Computed values

## hcp Sc (space group P6_3/mmc, #194)
PBEsol results
average DOS within approximately ±0.2 eV of the Fermi level: 1.912 states/eV per atom
mean Fermi speed: 2.470 10⁵ m/s

## HfTa2Nb2C5 (space group Cm, #8), (0 1 0)-oriented surface, 8.9 Å thin film
PBEsol results
remark: doubtful
average DOS within approximately ±0.2 eV of the Fermi level: 0.300 states/eV per atom

## PdFe (space group R-3m), (11-20) surface, 6.8 Å film
PBE results
average DOS within approximately ±0.2 eV of the Fermi level: 1.015 states/eV per atom
near-EF spin polarization: -56.41 %
largest atomic spin magnetic moment: 3.044 μ_B

## fcc Co, (1 1 1)-oriented surface, 10.2 Å thin film
optB88-vdW results
average DOS within approximately ±0.2 eV of the Fermi level: 1.180 states/eV per atom
near-EF spin polarization: -73.92 %
largest atomic spin magnetic moment: 1.687 μ_B

## BeZrB, (11-20) slab, thickness ≈ 8 Å, indices referred to the ordered cell, Mg substituted for the outermost Be
PBEsol results
average DOS within approximately ±0.2 eV of the Fermi level: 0.517 states/eV per atom

## Ti5C2N3 (space group C2/m, #12), (1 0 0)-oriented surface, 10.1 Å thin film
optB88-vdW results
remark: doubtful: the k-mesh, or the interpolation on it, may be too coarse
average DOS within approximately ±0.2 eV of the Fermi level: 0.340 states/eV per atom

## CdSnS2 (space group P4/mmm, #123), (1 1 0)-oriented surface, 5.6 Å thin film
PBEsol results
average DOS within approximately ±0.2 eV of the Fermi level: 0.167 states/eV per atom

## IrNiGe2 (space group Pmn21), (100) surface, 7.3 Å film
PBE results
average DOS within approximately ±0.2 eV of the Fermi level: 0.602 states/eV per atom

## Rh (space group Fm-3m), (111) surface, 19.7 Å film
revPBE results
average DOS within approximately ±0.2 eV of the Fermi level: 1.406 states/eV per atom

## Ce2BiO2 (space group I4/mmm, #139), (1 0 1)-oriented surface, 3.8 Å thin film
PBEsol results
remark: doubtful
average DOS within approximately ±0.2 eV of the Fermi level: 2.148 states/eV per atom

## SiSn (space group P63/mmc), (11-20) surface, 5.7 Å film
PBE results
average DOS within approximately ±0.2 eV of the Fermi level: 0.554 states/eV per atom

## NiH (space group Fm-3m)
PBE results
average DOS within approximately ±0.2 eV of the Fermi level: 0.419 states/eV per atom
mean Fermi speed: 4.091 10⁵ m/s